Calculated properties

[DFT-r2SCAN] (130)-oriented 6H-perovskite Ru2BiBa3O9 surface, top layer half a plane of O, then Ba3BiRu2O3, from the bulk band edges: electron affinity χ = 3.74 eV
[DFT-r2SCAN] Rh0.5Ga1.5O3 [R-3c], statistically disordered mixed crystal: mean atomic volume = 9.9 Å^3/atom
[DFT-r2SCAN] (111)-oriented PtSrGe surface [P2_13], top layer Pt, then 3 Ge: work function Φ = 4.05 eV
[DFT-r2SCAN] Ba2Ag2CoO2Se2 [I4/mmm], (001) surface, ending in half a plane of Ag over Se: mean of the two principal surface stresses (tension positive) = 0.3 N/m
[r²SCAN with HSE06 band edges] Bi2GeO5 [Cmc21], Pb on Bi's site, in the growth that favours it most (remark: further charges may be stable): defect formation energy at mid-gap = 0.44 eV
[DFT-r2SCAN] Cu5O2(AsO4)2 [P-1], (001) surface, ending in Cu over O: mean of the two principal surface stresses (tension positive) = 1.0 N/m
[DFT-r2SCAN] (110)-oriented Rh2SrF11 surface [I4/mcm], top layer 4 F, then Rh2F3 (out of Rh2F4) and 4 F: work function Φ = 8.75 eV
[r²SCAN with HSE06 band edges] silica (SiO2) [I-42d], P dopant on a Si site (P_Si) (remark: further charges may be stable): (+1/−1) level relative to the valence band maximum = 6.29 eV, (+1/−1) level's depth below the conduction band minimum = 1.42 eV
[DFT-r2SCAN] Gd2Au2Sn [P4/mbm], (100) surface, ending in half a plane of Sn over Au: mean of the two principal surface stresses (tension positive) = 1.9 N/m
[r²SCAN with HSE06 band edges] brookite titanium dioxide [Pbca], N dopant on an O site (N_O), 8c site at fractional coordinates (0.18, 0.51, 0.35), growth optimized for forming this defect (remark: further charges may be stable): defect formation energy at mid-gap = 2.14 eV
[DFT-HSE06] molybdenum sulfide selenide (MoSeS) [P-6m2], (0001) slab, top layer Se, then Mo, from the bulk band edges: ionization energy = 5.52 eV
[DFT-HSE06] (011)-oriented CrHgPb2O6 surface [P-1], top layer Pb (out of PbO), then O (out of PbO) and Hg, from the bulk band edges: ionization energy = 5.69 eV